Computed values

## amorphous mixed oxide of indium, gallium and zinc in the atomic proportions 1:1:4, O atom (bonded to 1 Ga and 2 Zn; 4.00 Å from the defect) at an O vacancy (charge +2; the missing O was bonded to 4 Zn; nearest metals Zn at 2.0 Å, Zn at 2.1 Å, Zn at 2.2 Å, Zn at 2.8 Å and Zn at 3.3 Å)
r²SCAN results
remark: not checked against measurements; a learned potential made the glass; without the cell's charged background, about 0.2 eV higher per unit of positive charge; with the core hole its sign may differ
initial-state O 1s core-level binding energy shift relative to the O average in the defect-free film: -0.47 eV
ΔEB(O 1s, initial state) with respect to the same site in the defect-free cell: -0.02 eV

## the gas-phase dissociative ionization e⁻ + InH(OH) → InH⁺ + OH + 2 e⁻
CCSD(T)//ωB97X-D3(BJ) results
remark: not checked against measurements
reaction threshold energy from thermochemistry at 0 K: 10.43 eV

## Cl-adsorbed Pd(110) (θ = 4.7 Cl/nm², initially adsorbate-free surface), reaction 1/2 Cl2(g) → Cl(surface), 0.86 nm² cell
rev-vdW-DF2//r²SCAN+rVV10 results
remark: r2SCAN+rVV10 missed its lab check; its electronic state is in doubt; r2SCAN+rVV10's magnetism here may be an artefact
average ΔE of reaction over the coverage range from zero to the present coverage: -1.92 eV
average ΔE of reaction over the coverage range from 2.3 per nm² to the present coverage: -1.89 eV

## Cu2O(100) model of the Cu native oxide, with 5.6 bridging OH sites per nm², reaction O-H* + Hf(OtBu)4 → O-Hf(OtBu)3* + tBuOH (Hf(OtBu)4 = tetrakis(tert-butoxo)hafnium), 1.43 nm² cell, gas at 10 Pa
transition-state theory on optB88-vdW//r²SCAN+rVV10 results
remark: r2SCAN+rVV10 missed its lab check on sticking probabilities; crowded by its periodic images; includes a rearrangement of the surface
Arrhenius activation energy of the reaction from the adsorbed state at 250 °C: 0.27 eV
log10 k_fwd (k_fwd in s⁻¹, adsorbed reactant) at 250 °C: 10.7

## amorphous mixed oxide of indium, gallium and zinc in the atomic proportions 5:1:6, In atom (bonded to 6 O at 2.11 to 2.29 Å), defect-free, quenched sample 2
r²SCAN with semicore states results
remark: such values missed their lab check, which had only other elements; a learned potential made the glass
¹¹⁵In nuclear quadrupole coupling constant (C_Q): -112 MHz

## Si(111), with one H on each top Si atom, after replacing 2.6 H per nm² by Br, 1.15 nm² cell
HSE06//r²SCAN+rVV10 results
remark: r2SCAN+rVV10 missed its lab check on level shifts
change in the vacuum level from the unmodified surface, with potentials aligned deep in the slab: 0.55 eV

## anatase TiO2 in I41/amd, Mg on Ti's site next to a vacancy of O, in its lowest form at each charge
DD-r²SCAN results
remark: not checked against measurements
algebraically smallest eigenvalue of Pij, the elastic dipole tensor, in the 0 charge state (positive if the crystal expands): 3.0 eV
P2 (q = 0), elastic dipole tensor eigenvalue with P1 ≤ P2 ≤ P3 (positive for expansion): 5.5 eV
largest principal value of the elastic dipole tensor in charge state 0 (positive for lattice expansion): 9.5 eV

## the reaction H2* + Cl* → HCl* + H* on N/Ti-terminated TiN(100)
harmonic transition-state theory on optB88-vdW//rev-vdW-DF2 results
remark: the same calculation in rev-vdW-DF2 missed its lab check on barriers; freeing the products takes more than this barrier; a reactant or product has no intact minimum
log10 k_fwd (s⁻¹ per site, unit coverages) at 200 °C: -6.3
log10 k_fwd (s⁻¹ per site, unit coverages) at 300 °C: -3.0
log10 k_fwd (s⁻¹ per site, unit coverages) at 400 °C: -0.7

## a-Si3N4 with 4.3 NH2/nm² and 4.3 NH/nm², tetrakis(dimethylamido)hafnium adsorbed on a full inhibitor layer of acetylacetone (enol) (bound by Hacac + NH2* → C5H7O2* + NH3; 3.4 per nm²), 1.16 nm² cell, gas at 10 Pa
transition-state theory on HSE06-D3(BJ)//r²SCAN+rVV10 results
remark: not checked against measurements; one patch of a glass that a learned potential made; the slab has a lower form; with estimated vibrations
log10 θeq of the intact molecule at 250 °C, neglecting reactions: -11.1

## amorphous gallium zinc oxide (Ga:Zn = 1:5 in atomic ratio) with interstitial hydrogen, mean over sites
HISS results
remark: a learned potential made the glass; leaves out levels buried in the valence band, so may be too shallow
filled Kohn-Sham defect level of H relative to the conduction band minimum (CBM) in the -1 charge state: -2.86 eV

## bare W(110), reaction Mo(NMe2)4 → Mo(NMe2)3* + NMe2* (Mo(NMe2)4 = tetrakis(dimethylamido)molybdenum) at a full inhibitor layer of acetic acid (bound by AcOH → C2H3O2* + ½ H2; 7.4 per nm²), 1.48 nm² cell, gas at 10 Pa
transition-state theory on optB88-vdW//r²SCAN+rVV10 results
remark: not checked against measurements; from a constrained structure, not a true saddle; the inhibitors move aside, over an unknown barrier; with estimated vibrations
log10 k_fwd (k_fwd in s⁻¹, adsorbed reactant) at 250 °C: -69.9

## SiH3SiH2(a) → SiH3(a) + SiH2(a) on the ruthenium (0001) surface
harmonic transition-state theory on RPBE//rev-vdW-DF2 results
log10 of the site-normalized backward rate constant in s⁻¹ at unit coverages, 300 °C: 8.1

## reaction MoCp(CO)2(NO)(g) + 3 H2O(g) → Mo(s) + HCN(g) + 6 CO(g) + 5 H2(g)
ωB97M(2) with measured sublimation enthalpies results
remark: the same calculation in ωB97M-V missed its lab check
reaction enthalpy ΔH at T = 298 K: 4.65 eV

## nickel copper antimonide NiCuSb2 in P-3m1, #164
r²SCAN + spin-orbit coupling results
remark: not checked against measurements
ρ₀λ product along a (constant mean free path approximation): 10.5 ×10⁻¹⁶ Ω m²
resistivity–mean free path product for transport along c, constant-λ approximation: 16.0 ×10⁻¹⁶ Ω m²
orientation-averaged ρ₀λ figure of merit in the constant-mean-free-path approximation: 11.9 ×10⁻¹⁶ Ω m²

## monoclinic zirconia, oxygen-site carbon paired with oxygen-site carbon (CO–CO), charge +4, at a 3-fold site of O, C1 symmetry, local vibrational mode: the 3rd highest of 3
r²SCAN results
remark: its lab check passed, but had no case like this
¹²C→¹³C isotope shift of the harmonic frequency with both defect C atoms substituted: -15.4 cm-1

## amorphous Al2SiO5, reaction Si-O + NH3 → Si-NH2 + H-O of one molecule with one Si-O bond, at one 1.57 Å bond picked for a low transition state, with the attacked Si bonded to 4 O, and the leaving O to 1 Si and 1 Al at an angle of 147° to the bond
r²SCAN+rVV10 results
remark: this method missed its lab check on reaction energies; a learned potential made the glass; other bonds change too; the search is unsure in glasses with a metal; the attacked bond doesn't fully break
energy of the product minus that of the free molecule plus the empty glass: 0.07 eV

## (01-12)-oriented InF3 surface, reaction In* + 3 F* + 2 CO(g) → In vacancy + InF3(CO)2(g) at a top In atom (originally bonded to 6 F), 1.17 nm² cell
ωB97M-V//r²SCAN+rVV10 results
remark: not checked against measurements
ΔE_overall per atom removed: 4.00 eV

## polar orthorhombic Hf0.5Zr0.5O2 (space group 29) with cation-site Gd at 6.25% and compensating O vacancies on 1.56% of the O sublattice, (001) film at -1% biaxial strain, one quasi-random Hf15Zr15Gd2O63 cell, uniform polarization reversal with the polar and spacer layers swapping roles
LDA results
remark: not checked against measurements
transition-state energy for polarization switching, relative to the initial polar state: 44.2 meV per formula unit
energy difference between the reversed and initial states at fixed dopant positions: 23.4 meV per formula unit
spontaneous polarisation along c, taken as half the switched charge: 53.2 μC/cm²

## 3C-silicon carbide, silicon-site rhodium (RhSi)
DD-RSH-CAM results
remark: less sure for a partly filled d or f shell; a lower state may be missing
ε(0/+) − Ev: 1.83 eV
Ec − ε(0/+): 0.61 eV
ε(−/0) − Ev: 2.30 eV
Ec − ε(−/0): 0.14 eV

## surface dissociation step CH2NH* + * → CH2N* + H* on Hf/N-terminated HfN(100)
harmonic transition-state theory on r²SCAN+rVV10//rev-vdW-DF2 results
remark: the same calculation in rev-vdW-DF2 missed its lab check on barriers; the program warned about an electronic state
log10 of the forward rate coefficient in s⁻¹ at 200 °C: -2.7
log10 of the forward rate coefficient in s⁻¹ at 300 °C: 0.1
log10 of the forward rate coefficient in s⁻¹ at 400 °C: 2.1
log10 of the site-normalized backward rate constant in s⁻¹ at unit coverages, 300 °C: 0.9
common logarithm of the reaction probability per molecule striking the surface from the gas at 300 °C: 0.0

## the gas-phase dissociation IrF2Cl2 → IrF2Cl + Cl
B2GP-PLYP-D3(BJ)//ωB97X-D3(BJ) results
remark: not checked against measurements
bond dissociation energy (BDE) at 0 K: 2.54 eV

## silicon vacancy defect on the (011)-oriented surface of MnP-type IrSi terminated by Si atoms, ideal cut, lowest-energy termination
r²SCAN + transition-state theory with r²SCAN vibrations results
remark: this method missed its lab check on pure metals' adatoms; the perfect crystal would probably distort at 0 K; the crystal distorts easily, so it may depend on the cell
log10 of the surface-defect hopping diffusivity in cm²/s at 300 °C, transverse to [100]: -15.5

## P42/nmc tetragonal ZrO2 containing 18.8% tin on the metal sites, stress-free, one quasi-random Zr26Sn6O64 cell
HSE06 on r²SCAN+rVV10 geometries results
remark: not checked against measurements
offset of the highest occupied level from that of the polar Pca2_1 phase, aligned at the anions: -0.13 eV
conduction-band-minimum shift from the polar Pca21 phase's value, anion-aligned: 0.10 eV

## Ti(N(CH3)2)2 adsorbed on Si-terminated C49-TiSi2(021) (axes a < c < b)
rev-vdW-DF2 results
shortest Ti–Si bond length between adsorbate and surface: 2.58 Å
shortest bond between an Ti atom of the adsorbate and an Ti atom of the surface: 2.90 Å
shortest N–Si bond length between adsorbate and surface: 1.86 Å
d_max(Ti-N) within the adsorbate: 2.17 Å
d_max(C-N) within the adsorbate: 1.48 Å

## InGaZnO4 (amorphous, bare surface), surface Zn atom (bonded to 3 O, and to Cl of the adsorbate; 1.7 Å below the adsorbate-free surface's top heavy atom) beside reacted BCl3 (split into BCl2 (on O and Zn) and Cl (on Ga)), coverage 0.86 per nm²
r²SCAN ΔSCF on r²SCAN+rVV10 geometries results
remark: its lab check passed, but had no case like this; one small patch, and a learned potential made the glass; other products may be lower
Zn 2p3/2 BE shift from the substrate signal: 0.52 eV
initial-state part of BE(Zn 2p3/2) − BE(substrate Zn 2p3/2): 0.43 eV
Zn 2p3/2 XPS shift due to final-state effects, measured from the substrate's own peak: 0.09 eV

## Ge(100)-(2×1)-H with singly H-terminated dimer atoms, reaction Ge-H* + SiCl4 → Ge-SiCl3* + HCl (ligand exchange on a hydrogen-ended surface), 1.28 nm² cell
transition-state theory on HSE06-D3(BJ)//r²SCAN+rVV10 results
remark: not checked against measurements
base-10 logarithm of the rate constant (s⁻¹) at 300 °C, with the adsorbed state as the initial state: -2.3
base-10 logarithm of the rate constant (s⁻¹) at 400 °C, with the adsorbed state as the initial state: 0.0

## layered hexagonal (held flat) GaN with Mg on 12.5% of the cation sites and Hf on 12.5% of the cation sites, stress-free, one quasi-random Ga36Mg6Hf6N48 cell
r²SCAN results
remark: not checked against measurements
ΔE relative to wurtzite: 285.8 meV per formula unit

## bare Al(111), O atom (in CO; bonded to C) of the adsorbed product of the step Ru(dmbd)(CO)3 → Ru(dmbd)(CO)2* + CO* (dmbd = 2,3-dimethylbutadiene), coverage 0.91 per nm²
PBEsol ΔSCF on r²SCAN+rVV10 geometries results
remark: its lab check passed, but had no case like this; the product may have lower forms
O 1s binding energy (referenced to the Fermi level, calibrated to one measured line): 532.59 eV

## In3AlAs4 in P-43m, Ti on In's site, an ordered alloy
r²SCAN+rVV10 with HSE06 band edges results
remark: this method missed its lab check
maximum stable charge state: 1 e
lower limit of the stable charge states: 0.00 e

## GeO2 (germanium dioxide) in I4_1/amd, #141
r²SCAN+rVV10 with PBEsol's Born charges and ε∞ results
remark: this method missed its lab check
static k value (at 0 K): 10.8

## reaction CuI* + Si(CH3)3* → Cu* + SiI(CH3)3* on Cu(111)
harmonic transition-state theory on rev-vdW-DF2 results
remark: this method missed its lab check on barriers; close to its periodic image, so may depend on the cell's size; the saddle is only one stage's, and another may be higher; DFT didn't follow the whole path
log10 k_fwd (s⁻¹ per site, unit coverages) at 200 °C: -2.0
log10 k_fwd (s⁻¹ per site, unit coverages) at 300 °C: 0.5
log10 k_fwd (s⁻¹ per site, unit coverages) at 400 °C: 2.3
log10 of the site-normalized backward rate constant in s⁻¹ at unit coverages, 300 °C: 6.6

## Si–Sn oxidation by HO2⁻(aq) in SiGeSn modeled as the SiF3-SnH3 cluster, 3 further explicit waters, etchant at 1 mol/L, a second alternative to the lowest path found, multistep oxidation
ωB97M-V/C-PCM//B3LYP-D4 results
remark: this method missed its lab check; rough, as a constrained structure stands in for a saddle
Gibbs free energy barrier at 25 °C (largest rise from the reactants or any preceding minimum): 39.4 kJ/mol